DFT results

CdSnZn2O4 (space group Pm), Ag substituting for Cd, 1 in 4 by r²SCAN+rVV10 -> theoretical largest spacing between adjacent energy levels near the Fermi level 0.576 eV, theoretical energy gap between occupied and unoccupied states 0.000 eV
hexagonal Co2Ni2InSb (space group P-6m2) by DFT-r2SCAN (remark: not the ground state) -> DOS within ~0.4 eV of EF 0.573 states/eV per atom, spin polarisation in the vicinity of the Fermi level -43.31 %, maximum site-projected spin moment 1.640 Bohr magnetons
tetragonal RhNiP (space group P4/nmm) by DFT-r2SCAN -> average volume per atom 11.8 Å^3/atom
rhombohedral SnAs (space group R3m), two-dimensional (2D) nanosheet, number of layers: 1 by rVV10 -> E_vac − E_VBM 5.46 eV
orthorhombic BiGaO3 (space group Pnma), neutral antisite gallium on the bismuth sublattice, vs. pure elements, 40 atoms/cell by r²SCAN+SOC -> defect formation energy -1.21 eV
HfZn3Ga3 (space group R-3m) by optB88-vdW -> DOS within ~0.4 eV of EF 0.278 states/eV per atom
hcp Ba (space group P63/mmc), (10-10) surface, 7.5 Å film by TM -> WF 2.50 eV [experiment: Ba (Im-3m): work function = 2.5 eV (value at 0 K)]
tetragonal La2Pt4Al3Si (space group P-4m2), neutral antisite lanthanum on the aluminum sublattice (5-fold site), vs. pure elements, 30 atoms/cell by PET-OMAD-S (machine-learned potential) -> defect formation energy 1.06 eV
ScFe6Ge4 (space group R-3m), Si substituting for Ge (10-fold site), 1 in 16 by DFT-PBEsol (remark: not the ground state) -> energy of substitution -0.62 eV
tetragonal BaRhPtIn2 (space group P4/nmm), (100) surface, slab thickness = 4.6 Å by DFT-PBEsol -> theoretical band gap 0.00 eV
VIrCoGa (space group F-43m), Pt substituting for Co, 1 in 8 by DFT-PBEsol -> energy of substitution 0.26 eV
triclinic Hf8CN5 (space group P1) by DFT (LDA) -> DOS within ~0.4 eV of EF 0.469 states/eV per atom
monoclinic TiV2WSi8 (space group P2), neutral vanadium vacancy (10-fold site), vs. pure elements, 36 atoms/cell by r²SCAN+SOC -> defect formation energy 3.28 eV
rhombohedral Fe2SnBiO6 (space group R3), neutral iron vacancy (3-fold site), calculated in a cell of 40 atoms by PBEsol+DMFT (remark: not the ground state) -> maximum dynamically screened moment of a d shell in the paramagnetic state 4.763 Bohr magnetons, maximum short-time (τ = 0) d-shell moment 4.785 Bohr magnetons
orthorhombic Rb2GeClBr3 (space group Immm) by vdW-DF2 -> harmonic mean of the directional hole effective masses 0.285 m_0, Voigt–Reuss–Hill shear modulus 7.24 GPa, Young's modulus (Voigt–Reuss–Hill average) 19.15 GPa, Poisson's ratio νH in the Hill approximation 0.324, isotropic aggregate VP 2.916 km/s, isotropic aggregate VS 1.489 km/s
trigonal Zn3S2Te (space group P3m1) by DFT-r2SCAN -> theoretical largest spacing between adjacent energy levels near the Fermi level 0.766 eV, theoretical energy gap between occupied and unoccupied states 0.766 eV
trigonal CsVS2O8 (space group P-3), neutral native sulfur interstitial, calculated in a cell of 36 atoms by DFT-HSE06 (remark: doubtful) -> theoretical largest spacing between adjacent energy levels near the Fermi level 2.794 eV
monoclinic HfSe3 (space group P2_1/m), ruthenium-on-selenium substitution (site 3 of 3), on 1 of 24 sublattice sites by DFT (LDA) (remark: doubtful: it includes the strain energy of another functional's geometry) -> energy of substitution 3.41 eV
TiPt12Sn3 (space group P4/mmm) by r²SCAN+SOC -> DOS within ~0.4 eV of EF 0.340 states/eV per atom
orthorhombic ordered Ni5AsTe0.5Se1.5 (space group Amm2) by SevenNet-l3i5 (machine-learned potential) (remark: doubtful: it includes the strain energy of another functional's geometry) -> heat of formation -0.26 eV per atom
tetragonal KBH4 (space group P4_2/nmc), (100) surface, slab thickness = 7.0 Å by DFT (LDA) (remark: doubtful: it includes the strain energy of another functional's geometry) -> surface formation energy 0.29 J m⁻²
tetragonal ordered PbS0.5Se0.5 (space group I4_1/amd), (001) surface, slab thickness = 9.0 Å by HSEsol -> E_vac − E_VBM 4.72 eV
rhombohedral FrKCl2 (space group R-3m) by PET-MAD-S 1.6+D3(BJ) (machine-learned potential) -> average volume per atom 37.3 Å^3/atom
Ga4PAs2Sb (space group Amm2) by r²SCAN-L (remark: doubtful: the k-points may have missed a band edge, or a crossing of bands) -> theoretical energy gap between occupied and unoccupied states 0.045 eV